{"compound": "HfMoO4", "space_group": "Pc", "method": "r²SCAN+U", "remark": "the magnetic order is undecided", "largest atomic moment [μB]": 1.32, "magnetisation [T]": 0.37, "lead of parallel spins over the best other order [meV per magnetic atom]": 0.0}